| formula | space group | functional | remark | result |
|---|---|---|---|---|
| MnCu3Te4 | P-43m, cubic | PET-OMat-S (machine-learned potential) | - | shear modulus (Hill average) 9.84 GPa; Young's modulus (Hill average) 25.11 GPa; elastic constant C11 29.75 GPa; elastic constant C12 12.98 GPa; elastic constant C13 13.08 GPa; elastic constant C33 29.95 GPa |
| CdHgZn2S4 | Aem2 | PET-OMAD-S (machine-learned potential) | - | shear modulus (Hill average) 24.22 GPa; Young's modulus (Hill average) 64.86 GPa; highest zone-centre vibration of the computed cell 317.5 cm⁻¹; energy relative to the I-4 order 3.697 meV/atom; Poisson's ratio (Hill average) 0.339; longitudinal speed of sound in a polycrystal 4.279 km/s |
| MoCo | Pnma, orthorhombic | MACE-MPA-0 (machine-learned potential) | - | shear modulus (Hill average) 78.55 GPa; Young's modulus (Hill average) 211.6 GPa; Poisson's ratio (Hill average) 0.347; longitudinal speed of sound in a polycrystal 5.801 km/s; transverse speed of sound in a polycrystal 2.811 km/s; elastic Debye temperature 400.6 K |
| SiGeO4 | I-4 | rigid-ion Morse (force field) | doubtful | shear modulus (Hill average) 41.06 GPa; Young's modulus (Hill average) 110.9 GPa; elastic constant C11 152.5 GPa; elastic constant C12 108.9 GPa; elastic constant C44 62.67 GPa; Poisson's ratio (Hill average) 0.350 |
| YPd2Tl3 | P6/mmm, hexagonal | PET-OMAD-S (machine-learned potential) | - | shear modulus (Hill average) 28.26 GPa; Young's modulus (Hill average) 76.67 GPa; elastic constant C11 115.3 GPa; elastic constant C12 71.90 GPa; elastic constant C13 69.93 GPa; elastic constant C33 153.9 GPa |
| ordered Mg0.2Cd0.4Zn0.4O | C222_1, orthorhombic | MACE-MPA-0 (machine-learned potential) | - | shear modulus (Hill average) 29.87 GPa; Young's modulus (Hill average) 81.97 GPa; highest zone-centre vibration of the computed cell 543.8 cm⁻¹; energy relative to the I-4m2 order -6.108 meV/atom; Poisson's ratio (Hill average) 0.372; longitudinal speed of sound in a polycrystal 5.195 km/s |
| Si3Ge2Sn | I-4m2, tetragonal | SevenNet-0 (machine-learned potential) | - | shear modulus (Hill average) 22.56 GPa; Young's modulus (Hill average) 60.32 GPa; elastic constant C11 95.31 GPa; elastic constant C12 40.24 GPa; elastic constant C13 47.27 GPa; elastic constant C33 95.83 GPa |
| Sc8Ru2ZnCd | I4/mmm | PET-OMat-S (machine-learned potential) | - | shear modulus (Hill average) 31.69 GPa; Young's modulus (Hill average) 82.53 GPa; elastic constant C11 113.7 GPa; elastic constant C12 53.06 GPa; elastic constant C13 57.06 GPa; elastic constant C33 75.79 GPa |
| ordered Pb3Mg2Se2Te0.5S2.5 | Pm, monoclinic | PET-MAD-S 1.6 (machine-learned potential) | - | shear modulus (Hill average) 25.26 GPa; Young's modulus (Hill average) 64.84 GPa; Poisson's ratio (Hill average) 0.283; longitudinal speed of sound in a polycrystal 3.609 km/s; transverse speed of sound in a polycrystal 1.985 km/s; elastic Debye temperature 224.7 K |
| NaSbTe2 | C2/c, monoclinic | GGA-PBEsol | - | shear modulus (Hill average) 12.44 GPa; Young's modulus (Hill average) 31.27 GPa; Poisson's ratio (Hill average) 0.257; longitudinal speed of sound in a polycrystal 2.656 km/s; transverse speed of sound in a polycrystal 1.520 km/s; elastic Debye temperature 160.3 K |
| Ca2ZrPbO6 | P2_1/c, monoclinic | SevenNet-0 (machine-learned potential) | - | shear modulus (Hill average) 61.13 GPa; Young's modulus (Hill average) 157.7 GPa; highest zone-centre vibration of the computed cell 654.5 cm⁻¹; Poisson's ratio (Hill average) 0.290; longitudinal speed of sound in a polycrystal 5.999 km/s; transverse speed of sound in a polycrystal 3.264 km/s |
| HfMnO4 | P2_1/c, monoclinic | MACE-MPA-0 (machine-learned potential) | - | shear modulus (Hill average) 90.08 GPa; Young's modulus (Hill average) 229.2 GPa; Poisson's ratio (Hill average) 0.272; longitudinal speed of sound in a polycrystal 6.279 km/s; transverse speed of sound in a polycrystal 3.514 km/s; elastic Debye temperature 519.2 K |
| Ga4AlN2As3 | R3m | PET-MAD-S 1.6 (machine-learned potential) | - | shear modulus (Hill average) 49.36 GPa; Young's modulus (Hill average) 126.2 GPa; elastic constant C11 152.7 GPa; elastic constant C12 63.14 GPa; elastic constant C13 53.75 GPa; elastic constant C33 214.4 GPa |
| CrPd2Rh | P4/mmm, tetragonal | PET-OMat-S (machine-learned potential) | - | shear modulus (Hill average) 89.20 GPa; Young's modulus (Hill average) 225.6 GPa; elastic constant C11 234.7 GPa; elastic constant C12 122.9 GPa; elastic constant C13 119.7 GPa; elastic constant C33 242.0 GPa |
| W2IrPtNi2 | P4mm, tetragonal | r²SCAN | - | shear modulus (Hill average) 113.5 GPa; Young's modulus (Hill average) 300.2 GPa; elastic constant C11 479.6 GPa; elastic constant C12 156.0 GPa; elastic constant C13 220.8 GPa; elastic constant C33 378.3 GPa |
| C12H10Cl2CdN2O4 | P-1, triclinic | rVV10 | - | shear modulus (Hill average) 7.07 GPa; Young's modulus (Hill average) 18.95 GPa; Poisson's ratio (Hill average) 0.340 |